crystal & case & method & remark & result \\
\hline
parallel bilayer of GaSe-type GaTe in AbbA AbbA stacking & site order: bottom to top, uppercase = anion & rev-vdW-DF2 & not checked against measurements; sensitive to the choice of valence shells & energy referenced to the AbbA BccB configuration 86.76 meV per unit cell; vdW gap d_vdW (atomic plane to atomic plane) 4.218 Å \\
bilayer of GaSe-type Ga2SSe (Se-Ga-Ga-S from the bottom) on GaS in AbbA CaaC stacking & stacking order: bottom → top, anions: uppercase, in-plane lattices: strained to match & HSE06-D3(BJ) on r2SCAN+rVV10 geometries & not checked against measurements; sensitive to the layer spacing, which this method didn't relax & energy referenced to the AbbA BccB configuration -2.91 meV per unit cell \\
bilayer of GaSe-type Ga2SSe (Se-Ga-Ga-S from the bottom) on GaSe midway between AbbA BccB and AbbA CaaC stacking & stacking order: bottom → top, anions: uppercase, in-plane lattices: strained to match & DFT-LDA & not checked against measurements & energy referenced to the AbbA BccB configuration 13.32 meV per unit cell; vdW gap d_vdW (atomic plane to atomic plane) 3.259 Å; electrostatic potential difference (vacuum above minus vacuum below) -223.4 mV \\